Simulation summary

Crystal, Symmetry, System, Method, Result, observed
Mn₂Pd₉Sb, P4/mmm, (100) slab, DFT (r2SCAN), surface energy σ 1.55 J/m², -
Bi₂Nb₃O₁₄Sr₃, P1̄, -, "r2SCAN with the gap of HSE06, with independent particles", thin-film extinction coefficient (k) at λ = 365 nm 0.15; 365 nm refractive index (RI) of the film 2.12, -
Co₂In₃Zr₃, P6̄2m, (213̄0) slab, DFT (r2SCAN), surface energy σ 1.63 J/m², -
BrTeY, Pmmn, -, r2SCAN+rVV10, "lattice thermal conductivity along the most conductive direction at 300 K (BTE, r2SCAN) 6.00 W/m·K", -
Bi₂FeGaO₆, R3, "double counting: following, bands: pbesol, kelvin: 600, wavelength: 633", "PBEsol+DMFT at 600 K with no U on the anions, paramagnetic, at long wavelengths", n(ω→0) from DMFT 2.501, -
Ga₄GeSb₂Te, I4̄2m, -, r2SCAN+rVV10, "lattice thermal conductivity along the most conductive direction at 300 K (BTE, r2SCAN) 14.01 W/m·K", -
Th3P4-type La₃S₄, -, -, isotropic Eliashberg theory in r2SCAN, r2SCAN-based critical temperature within the isotropic Migdal–Eliashberg formalism 16.2 K, superconducting temperature = 8.25 K (6.5e+21 carriers per cm³)
AgTe₂Y, P4̄2₁m, "temperature: 600, bands: hse06, doping: 19", "Boltzmann transport with scattering in proportion to the density of states (r2SCAN's bands fitted to HSE06's, with spin-orbit coupling)", thermoelectric power for 10¹⁹ electrons/cm³ at 600 K in the DOS scattering model -310 uV/K; Seebeck coefficient α at nh = 10¹⁹ cm⁻³ and T = 600 K with relaxation time τ ∝ 1/DOS 224 uV/K, -